B3LYP-D4/C-PCM with no outer waters predicts that TaO(H2SiO4)(OH)3(H2O)²⁻ (aq) (distorted octahedral, singlet, ligand bound by 1 O, protonated at O ×2; ligand, in any protonation state: silicate) has a Ta–O(ligand) distance of 2.000 angstrom, a Ta–O distance (terminal oxo) of 1.790 angstrom, a d_min(Ta–OH) of 1.998 angstrom, a longest Ta–OH bond length of 2.051 angstrom and a Ta–OH₂ distance of 2.459 angstrom.